Calculated properties

crystal  space group  theory  E_f [eV/atom]
HoLaH2I4  P-6m2  r2SCAN+rVV10  -1.43
Al2LiBr8  C2/m  r2SCAN+rVV10  -1.17
ordered Na0.5Li0.5FeSi2O6  C2  r2SCAN+U  -2.67
Ga2InTi9  P4/mmm  r2SCAN  -0.28
PmHTe  P-6m2  r2SCAN  -1.40
Nb2LiO4  Pnnm  r2SCAN  -2.58
Zr2UNa2Se6  C2/m  r2SCAN+rVV10  -1.55
Rh5AuZn6  Immm  r2SCAN  -0.44
Mg5Sr2Si3  P4mm  r2SCAN  -0.32
TlLuNb6Cl18  R3  r2SCAN  -1.70
Nb4TaTi  C2/m  r2SCAN  0.03
CsTlPbF4  I4mm  r2SCAN  -2.40